{"formula": "the intermediate in the aqueous cleavage of the Si-O bond of Si(OH)2-O in the ring Si(OH)2O(SiH2O)3 (a cluster model of SiO2) by OH⁻ with N(CH3)4⁺", "case": "3 further explicit waters, etchant at 1 mol/L, its parts already together, associative path; at this point: adduct", "xc": "B3LYP-D4/C-PCM", "d(Si–O) for the bond to the leaving group [Å]": 1.679}
{"formula": "a-Ga₂O₃:H_i", "xc": "r2SCAN + transition-state theory", "remark": "a learned potential made the glass; the activation energy is too high, to judge by measurements", "standard deviation over samples of the activation energy of the defect's diffusivity at charge +1, 100 to 400 °C [eV]": 0.20}
{"formula": "(Sc, Nb) co-doped BaTiO₃ perovskite (1 Sc and 1 Nb on Ti sites per 8 f.u.)", "case": "minimum-energy configuration among those sampled, fully optimized, Cm symmetry, a ≤ b ≤ c in pseudocubic notation", "xc": "LDA", "remark": "not checked against measurements; the cell is polar, so this may be a frozen ferroelectric's response; includes local shifts around the defects", "polarization P from ionic displacements and formal charges [μC/cm2]": 15.9}
{"formula": "Si dangling bond (backed by three C) with As in place of the Si near the interface of nitrided SiO2 on the polar faces of 4H-SiC", "case": "0.7 Å into the 4H-SiC from interface 1 (4H-SiC Si face (0001), SiO₂ nitrided)", "xc": "HSE06", "remark": "one site in one model", "net spin polarization N↑ − N↓ in charge state +1 [μ_B]": 1, "nearest-neighbor distance of the As atom, to C, charge state +1 [Å]": 1.931, "IAO charge of the As atom, charge state +1 [e]": 0.91, "Hirshfeld spin on the main spin-bearing atom, As, q = +1 [μ_B]": 0.48}
{"formula": "gaseous Mg4(OiPr)4(Me)4 in the saturated vapor over solid Mg4(OiPr)4(Me)4", "case": "molecular solid, P2/c, 2 f.u. per primitive cell", "xc": "PBE0-D4//rev-vdW-DF2", "remark": "the same calculation in rev-vdW-DF2 missed its lab check on differences between like compounds; melting and decomposition are ignored; this method overstates metal-organics' vapor pressures, on average over tenfold", "mole fraction at T(P_vap = 1 Torr)": 1}
{"formula": "the gas-phase silylation IrCl(CO)3 + SiH2Cl2 → Ir(SiHCl2)(CO)3 + HCl", "xc": "PW6B95-D3(BJ)//ωB97X-D3(BJ)", "remark": "not checked against measurements", "298 K enthalpy of the transition structure for elementary step 2 of 2 on the singlet PES relative to infinitely separated reactants [kJ mol⁻¹]": 53.8}
{"formula": "reaction Cu(hfac)(cod)* → Cu(cyclo[CCH2CH2CHCHCH2CH2CH])(hfac)* + H* on Al-terminated θ-CuAl2(001) precovered with 13.7 H per nm²", "case": "1.83 nm² cell, cod: 1,5-cyclooctadiene, hfac: hexafluoroacetylacetonate", "xc": "rev-vdW-DF2", "remark": "the barrier may be too high, as the path starts above the reactants' lowest state; the surface itself rearranges; the layer rearranges into a higher form than its reference, and a lower one may exist; may include a further rebuilding of the surface; a lower path, on which other bonds change too, may exist", "transition-state C–H bond length for the bond being broken [Å]": 1.51, "imaginary frequency of the transition state (magnitude, rigid slab) [cm⁻¹]": 1010, "total net Bader charge of the adsorbed species in the TS geometry [e]": -2.59, "zero-point energy contribution to the forward activation barrier [eV]": -0.21}
{"formula": "Br atom elimination from FeBr(CO)₃ upon gas-phase electron capture to leave the Fe(CO)₃⁻ anion", "xc": "CCSD(T)//ωB97X-D3(BJ)", "remark": "not checked against measurements; some of this molecule's thresholds have a large triples correction; a ground state's spin is unsure; spin-contaminated", "reaction threshold energy from thermochemistry at 0 K [eV]": 1.36}
{"formula": "hydroxylated m-ZrO₂(1̄11) with 4.5 bridging OH/nm²", "case": "band of the antisymmetric Si-C stretch of CH3 bonded to Si (mixed with the rock of CH3 bonded to Si; 2 modes per cell) at the reacting site after the step O-H* + SiMe3(NMe2) → O-SiMe3* + HNMe2, lateral cell size 1.3 nm²", "xc": "rev-vdW-DF2", "remark": "not checked against measurements; the product may have lower forms", "out-of-plane IR intensity per cell [km/mol]": 0.2}
{"formula": "fluorine-terminated rutile SnO₂(110) at 9.3 F nm⁻²", "case": "ligand transfer F* + TiCl4 → Cl* + TiFCl3, which hands Cl to a top Sn atom (originally bonded to 5 O and 1 F), lateral cell area of 1.29 nm²", "xc": "r2SCAN+rVV10", "remark": "this method missed its lab check on barriers; a higher saddle may lie on the way; sensitive to the slab's thickness", "activation energy Ea, referenced to the adsorbed state [eV]": 0.37, "relative energy of the transition state, with the separated reactants as zero [eV]": -0.12, "reverse barrier from the adsorbed products [eV]": 0.82}
{"formula": "trigonal ditantalum carbide", "sg": "P3̄m1", "case": "vanadium diffusion via vacancies, Ta-site substitutional–vacancy pair, vacancy also on the Ta site", "xc": "r2SCAN", "remark": "not checked against measurements; activation energies built on it missed their lab check", "barrier to migration parallel to the (001) plane [eV]": 3.28, "upper bound on the barrier to 3D long-range migration, Em [eV]": 4.86, "highest saddle-point energy for solute jumps, relative to the most stable solute–vacancy pair [eV]": 3.03}
{"formula": "Sn(NMe2)4 adsorbed on bare θ-TaN(0001), ending in Ta", "case": "coverage 1.12 per nm², reacted: split into SnC6H16N3 (on Ta), C2H5N (on Ta) and 3 × H (on Ta), 1 Sn-N and 3 C-H bonds opened", "xc": "vdW-DF2", "remark": "the same calculation in r2SCAN+rVV10 missed its lab check; the surface is metastable, as it has a lower form; other products may be lower", "energy change on reactive adsorption of the gas-phase molecule (negative if exothermic) [eV]": -6.23}
{"formula": "amorphous hydrogenated silicon with 10 at.% hydrogen content (simulated as H₁₂Si₁₀₈)", "case": "one Xe atom, at one cell's bottleneck, in a ring of 16 Si atoms, centred 1.33 Å from the nearest atom of the undisturbed glass, closest contact Xe to H 2.43 Å", "xc": "transition-state theory on r2SCAN+rVV10", "remark": "not checked against measurements; a learned potential made the glass; uncertain by an order of magnitude or more; a real film may be far more permeable", "decimal logarithm of the permeability P (mol m⁻¹ s⁻¹ Pa⁻¹) of that simulation cell in the dilute-gas limit at 25 °C": -69.4, "decimal logarithm of the permeability P (mol m⁻¹ s⁻¹ Pa⁻¹) of that simulation cell in the dilute-gas limit at 200 °C": -49.1, "decimal logarithm of the permeability P (mol m⁻¹ s⁻¹ Pa⁻¹) of that simulation cell in the dilute-gas limit at 400 °C": -38.8}
{"formula": "AlN", "sg": "P63mc", "case": "cleavage on the (0001) plane, wurtzite structure, cut between atomic planes 1.90 Å apart, with Al outermost on one side and N on the other", "xc": "r2SCAN", "remark": "may depend on the slab's thickness", "largest local moment μ_max in the unrelaxed, widely separated halves [μ_B]": 0.43}
{"formula": "aqueous-phase rupture of the Mo–N linkage in MoO₂(OH)-NHMoO₂OH, a molecular model of surface-oxidised molybdenum nitride, by H₂O₂ whose O–O bond stays unbroken", "case": "explicit solvation by 3 further H2O, 1 mol dm⁻³ etchant, mechanism in which the metal first coordinates the new ligand", "xc": "r2SCAN-D4/SMD//B3LYP-D4", "remark": "this method missed its lab check; includes the metal's uptake of water; the metal may hold too few waters; forms with a further bridge, which can be much lower, were left out", "G_rel of the product complex (25 °C, reference: infinitely separated reactants) [kJ mol⁻¹]": -113.7}
{"formula": "gaseous Te(NH2)(NEt2)", "case": "name: amido(diethylamido)tellurium", "xc": "binary-encounter-Bethe (BEB) theory on G0W0 levels//ωB97X-D3(BJ)", "remark": "not checked against measurements", "total ionisation cross section σ_ion for 8 eV electrons [Å²]": 0.0490, "total ionisation cross section σ_ion for 10 eV electrons [Å²]": 0.983, "total ionisation cross section σ_ion for 12 eV electrons [Å²]": 2.23, "total ionisation cross section σ_ion for 15 eV electrons [Å²]": 4.83, "total ionisation cross section σ_ion for 20 eV electrons [Å²]": 9.84, "total ionisation cross section σ_ion for 30 eV electrons [Å²]": 16.8}